crystal; space group; system; functional; remark; result
monoclinic zirconium dioxide; -; Ti substitutional on Zr (Ti_Zr), charge -1, spin 1/2, about C1 symmetry, nucleus: O with 2 Zr at 2.04 to 2.06 Å and 1 Ti at 2.06 Å, 2.06 Å from the atom with the most spin; r2SCAN on HSE06 geometries; in a test radical the isotropic part was over 25% off the all-electron value; "¹⁷O A_iso 2.79 MHz; anisotropic ¹⁷O hyperfine coupling constant b (A∥ = a + 2b) -1.20 MHz"
hafnia; Pca21, #29; C-Si pair (C_O–Si_Hf), charge +1, spin 1/2, on the O site with 4 Hf at a mean 2.18 Å, about C1 symmetry, nucleus: O with 3 Hf at 2.02 to 2.14 Å, 3.14 Å from the atom with the most spin; DD-PBE0 on HSE06 geometries; the electron may be partly the host's own; "¹⁷O A_iso -7.54 MHz; anisotropic ¹⁷O hyperfine coupling constant b (A∥ = a + 2b) -3.14 MHz; C_Q(¹⁷O) 1.21 MHz; Voronoi spin population of the atom 0.024 electrons"
θ-aluminum oxide; C2/m, #12; Mg-vacancy pair (Mg_Al–V_O), charge 0, spin 1/2, on the O site with 3 Al at a mean 1.83 Å and the Al site with 6 O at a mean 1.93 Å, about C1 symmetry, nucleus: O with 3 Al at 1.77 to 1.85 Å, 3.42 Å from the atom with the most spin; DD-PBE0 on HSE06 geometries; this charge is never the stable one; "¹⁷O A_iso -16.8 MHz; anisotropic ¹⁷O hyperfine coupling constant b (A∥ = a + 2b) -2.80 MHz; C_Q(¹⁷O) 4.28 MHz; Voronoi spin population of the atom 0.026 electrons"